{"formula": "ordered In0.4Ga0.6As", "sg": "P1, No. 1", "xc": "DFT-PBEsol", "lattice constant a [Å]": 4.122, "lattice constant b [Å]": 4.125, "lattice constant c [Å]": 17.07}
{"formula": "(010)-oriented ordered NbAs0.5P0.5 surface", "sg": "Imm2, No. 44", "case": "film thickness 5.1 Å", "xc": "DFT (LDA)", "work function [eV]": 4.4}
{"formula": "ZrSiC2", "sg": "P63mc", "case": "(11-20) surface, 5.0 Å film", "xc": "HSE06@PBE", "calculated band gap [eV]": 0.8}
{"formula": "Ba3Ta2O8", "sg": "R-3m, No. 166", "xc": "DFT-PBE", "mean electron mass [m_e]": 0.43}
{"formula": "ordered In0.2Ga0.4Al0.4As", "sg": "Cm, No. 8", "xc": "DFT-PBE", "hole mass (harmonic mean over directions) [m_e]": 0.102}
{"formula": "SrBi2O6", "sg": "P-31m, No. 162", "xc": "DFT-PBEsol", "static permittivity": 12}
{"formula": "Na4HF3", "sg": "Pm-3m, No. 221", "xc": "PET-MAD-S 1.6 (machine-learned potential)", "bulk modulus [GPa]": 42}
{"formula": "Ga2AlN3", "sg": "P3m1, No. 156", "case": "Ti_Ga (site 3 of 4), 1 out of 16", "xc": "DFT (LDA)", "remark": "doubtful: the moment doesn't fit the electron count, so bands are partly filled on this k-mesh", "net spin moment of the cell [μB]": 0.875, "largest spin moment on one atom [μB]": 0.472}
{"formula": "NbSiAs", "case": "thin film exposing the (100) face, ca. 10 Å thick", "xc": "DFT (LDA)", "density of states within about 0.2 eV of the Fermi level [states/eV per atom]": 0.405}
{"formula": "CaZn2Pd3", "sg": "P6/mmm, No. 191", "xc": "PET-OMat-S (machine-learned potential)", "elastic constant C44 [GPa]": 44.13, "highest zone-centre vibration of the computed cell [cm⁻¹]": 246.6, "Poisson's ratio (Hill average)": 0.302, "longitudinal speed of sound in a polycrystal [km/s]": 4.516, "transverse speed of sound in a polycrystal [km/s]": 2.407, "elastic Debye temperature [K]": 304.1}
{"formula": "ordered In0.8Al0.2As", "sg": "R3m, No. 160", "xc": "PET-OMAD-S (machine-learned potential)", "volume [Å³/atom]": 27}
{"formula": "(100)-oriented Au3CuSn4 surface", "sg": "C2/m, No. 12", "case": "film thickness 16.1 Å", "xc": "revPBE+D3(BJ)", "work function [eV]": 4.4}